First-principles data

Crystal, Symmetry, Case, Theory, Remark, Result
ScIn3O6, R3, -, LDA, -, theoretical band gap 1.89 eV
InGa2Sb3, I-4m2, -, PBEsol, -, volume 30.6 Å³ per atom
InGaSb2, Cm, -, r²SCAN, doubtful, mean Fermi velocity 9.243 10⁵ m/s
CsAuSe, Cmcm, +3.6% uniaxial strain along [100], PBE, without LO-TO splitting, highest zone-center phonon frequency 222 cm⁻¹